Computed values

r2SCAN+rVV10 gives monoclinic CsAlTe$_{3}$ (P2$_{1}$/c, No. 14) a crystal density of 4.59 g/cm³, an E$_{compound}$ − E$_{competing}$ phases of 8 meV per atom and a cohesive energy E$_{c}$ of 3.20 eV per atom. r²SCAN gives CoNiB2 (Pmc21) a crystal density of 7.42 g/cm³, an E$_{compound}$ − E$_{competing}$ phases of 13 meV per atom, a cohesive energy E$_{c}$ of 5.69 eV per atom and a DOS at E$_{F}$ of 0.29 per eV per atom. In experiments on FeBr2 (P-3m1), the density is 4.6 g/cm³ and the cohesive energy is 3.09 eV per atom (heats of formation). r2SCAN+rVV10 predicts that CdI2-type iron dibromide has a crystal density of 4.79 g/cm³, an E$_{compound}$ − E$_{competing}$ phases of -69 meV per atom and a cohesive energy E$_{c}$ of 3.33 eV per atom. r2SCAN+rVV10 predicts that MgAl2Cl8 (C2/c) has a crystal density of 2.16 g/cm³, an E$_{compound}$ − E$_{competing}$ phases of 20 meV per atom and a cohesive energy E$_{c}$ of 3.74 eV per atom. r²SCAN gives YMnNi4 (Cmmm) a crystal density of 7.52 g/cm³, an E$_{compound}$ − E$_{competing}$ phases of 6 meV per atom, a cohesive energy E$_{c}$ of 4.65 eV per atom and a DOS at E$_{F}$ of 0.58 per eV per atom. r2SCAN+rVV10 gives tetragonal LaBi$_{2}$O$_{4}$Cl (P4/mmm, No. 123) a crystal density of 7.76 g/cm³, an E$_{compound}$ − E$_{competing}$ phases of -57 meV per atom and a cohesive energy E$_{c}$ of 5.00 eV per atom. r²SCAN gives hexagonal LuAuAl (P-62m, No. 189) a crystal density of 11.16 g/cm³, an E$_{compound}$ − E$_{competing}$ phases of -82 meV per atom, a cohesive energy E$_{c}$ of 4.63 eV per atom and a DOS at E$_{F}$ of 0.48 per eV per atom. Experiment gives CoF3 (R-3c) a density of 3.88 g/cm³ (hexagonal) and a cohesive energy of 3.77 eV per atom (heats of formation). r²SCAN predicts that rhombohedral cobaltic fluoride (R-3c, No. 167) has a crystal density of 4.00 g/cm³ and a cohesive energy E$_{c}$ of 4.00 eV per atom. Measurements on FePO4 (P3121) find a density of 3.02 g/cm³ (α, trigonal). r2SCAN+U gives trigonal ferric orthophosphate a crystal density of 3.02 g/cm³ and an E$_{compound}$ − E$_{competing}$ phases of 16 meV per atom. r²SCAN gives TiMn3P2 (Pmn21) a crystal density of 5.97 g/cm³, a cohesive energy E$_{c}$ of 4.32 eV per atom and a DOS at E$_{F}$ of 0.489 per eV per atom. r2SCAN+U gives monoclinic Li$_{3}$Co$_{2}$Fe$_{2}$O$_{8}$ (C2/m, No. 12) a crystal density of 4.69 g/cm³ and an E$_{compound}$ − E$_{competing}$ phases of 67 meV per atom. r2SCAN+rVV10 gives hexagonal Ni$_{2}$TiS$_{3}$ (P6$_{3}$/mmc, No. 194) a crystal density of 5.10 g/cm³, an E$_{compound}$ − E$_{competing}$ phases of 66 meV per atom, a cohesive energy E$_{c}$ of 4.91 eV per atom and a DOS at E$_{F}$ of 0.49 per eV per atom. r2SCAN+rVV10 predicts that orthorhombic AgCa$_{2}$YSe$_{4}$ (Cmmm, No. 65) has a crystal density of 4.95 g/cm³, an E$_{compound}$ − E$_{competing}$ phases of 22 meV per atom and a cohesive energy E$_{c}$ of 4.71 eV per atom. r2SCAN+U gives monoclinic Na$_{8}$V$_{15}$O$_{27}$ (Cm, No. 8) a crystal density of 4.18 g/cm³, an E$_{compound}$ − E$_{competing}$ phases of 43 meV per atom and a DOS at E$_{F}$ of 0.21 per eV per atom. r²SCAN gives orthorhombic LiScZrO$_{4}$ (Pmc2$_{1}$, No. 26) a crystal density of 4.12 g/cm³. PBE predicts that Sc3MgNi2B4 (Pmmm) has a crystal density of 4.36 g/cm³, an E$_{compound}$ − E$_{competing}$ phases of 68 meV per atom, a cohesive energy E$_{c}$ of 5.43 eV per atom and a DOS at E$_{F}$ of 0.33 per eV per atom.